| compound | case | theory | remark | log10 uptake-rate ratio, Cu(111) over Si₂N₂O, at 150 °C (lower bound) | log10 uptake-rate ratio, Cu(111) over Si₂N₂O, at 250 °C (lower bound) | log10 uptake-rate ratio, Cu(111) over Si₂N₂O, at 350 °C (lower bound) | upper bound for the uptake rate on Cu(111) relative to that on Si₂N₂O, as log10, at 150 °C | upper bound for the uptake rate on Cu(111) relative to that on Si₂N₂O, as log10, at 250 °C | upper bound for the uptake rate on Cu(111) relative to that on Si₂N₂O, as log10, at 350 °C |
|---|---|---|---|---|---|---|---|---|---|
| bare Cu(111) versus amorphous Si2N2O with 1.7 NH2, 3.4 OH and 3.4 NH per nm² | initial uptake of HfCl4 with no inhibitor, precursor at 10 Pa | transition-state theory on r2SCAN+rVV10 (no better than guessing on published processes) | this method missed its lab check on sticking probabilities; first steps on ideal surfaces, not a film's selectivity; one patch of a glass that a learned potential made; the limits are for a further step that takes 1 s or no time; the slab has a lower form; this approach missed its lab check on selectivity; uptake on Si2N2O may be too high | -3.0 | -5.5 | -7.1 | 0.0 | 0.0 | 0.1 |